Simulation summary

trigonal Li6NCl3 (P-3m1, #164), (11-20) facet, t_film = 5.4 Å
functional: TASK
remark: doubtful
calculated Eg^dir: 2.749 eV

orthorhombic ordered In0.5Al0.5As0.5Sb0.5 (Pmmn, #59), (100) facet, t_film = 22.5 Å
functional: HISS
remark: doubtful: it includes the strain energy of another functional's geometry
surface energy per unit area: 0.2 J/m2

tetragonal germanium disulfide (I-42d, #122), Ga_{Ge} center, 1/16 substitution
functional: HSE06
net spin magnetic moment per cell: 1 μ_B
maximum local spin moment: 0.079 μ_B

monoclinic GaAl2Sb3 (gallium aluminum antimonide) (Cc, #9), (010) facet, t_film = 13.0 Å
functional: LDA
ionization potential (IP): 4.9 eV